CoTeI (Pmmn), neutral iodine on the tellurium site (ITe), vs. pure elements, 24 atoms/cell | r²SCAN (remark: doubtful: it includes the strain energy of another functional's geometry) | E_form: 0.10 eV
lanthanum platinum nickel silicide La₂Pt₃NiSi₄ (P-4m2), neutral platinum vacancy (VPt) (4-fold site), vs. pure elements, 30 atoms/cell | BEEF-vdW (remark: doubtful: it includes the strain energy of another functional's geometry) | E_form: 2.58 eV
Ca3Mg2Al (Cmmm), neutral Al vacancy, 36-atom cell, from the pure elements | r²SCAN (remark: doubtful) | E_form: 0.77 eV
magnesium indium gallium oxide Mg₂In₃GaO₈ (R-3m), neutral magnesium on the indium site (MgIn), vs. pure elements, 56 atoms/cell | GGA-PBEsol | E_form: -0.33 eV
ferroelectric RbH₂PO₄ (Fdd2), neutral rubidium vacancy (VRb), vs. pure elements, 32 atoms/cell | MACE-MPA-0 (machine-learned potential) | E_form: 3.94 eV
intermetallic CsRb₃Cd₂Sn₂ (Pm), neutral rubidium vacancy (VRb) (site 1 of 3), vs. pure elements, 32 atoms/cell | HSE (remark: doubtful: it includes the strain energy of another functional's geometry) | E_form: 1.11 eV
half-Heusler HfRhAs, neutral hafnium vacancy (VHf), vs. pure elements, 24 atoms/cell | HSE (remark: doubtful: it includes the strain energy of another functional's geometry) | E_form: 5.51 eV
strontium copper tin antimonide SrCu₂SnSb₂ (P-3m1), neutral copper vacancy (VCu), vs. pure elements, 24 atoms/cell | r²SCAN | E_form: 0.05 eV
Cd2SeTe (Pm), neutral Te vacancy (site 1 of 3), 24-atom cell, from the pure elements | r²SCAN | E_form: 2.79 eV
SnBiSe (P3m1), neutral B interstitial, 24-atom cell, from the pure elements | HSE (remark: doubtful: it includes the strain energy of another functional's geometry) | E_form: 2.71 eV
gold indium telluride AuInTe₂, neutral gold vacancy (VAu) in a sheet, vs. pure elements, 32 atoms/cell | r²SCAN | E_form: 0.73 eV
Co5Cu3 (Fmm2), neutral Co vacancy (next to 7 Co and 5 Cu), 32-atom cell, Co-rich | PET-OMat-S (machine-learned potential) | E_form: 1.33 eV
lanthanum rhodium gold arsenide La₂Rh₄AuAs₃ (P-4m2), neutral arsenic vacancy (VAs) (4-fold site), vs. pure elements, 30 atoms/cell | r²SCAN+SOC (remark: doubtful: it includes the strain energy of another functional's geometry) | E_form: 1.91 eV
Cs₂N₃Br (P4/mbm), neutral cesium vacancy (VCs), vs. pure elements, 24 atoms/cell | PET-OMat-S (machine-learned potential) | E_form: 2.69 eV
Ag4Sn3Se8 (R-3m), neutral Se-on-Sn antisite, 30-atom cell, from the pure elements | LDA (remark: doubtful: it includes the strain energy of another functional's geometry) | E_form: 1.68 eV
indium gallium aluminum phosphide In₃GaAl₂P₆ (Pm), neutral phosphorus vacancy (VP) (site 5 of 6), vs. pure elements, 24 atoms/cell | SevenNet-l3i5 (machine-learned potential) | E_form: 2.78 eV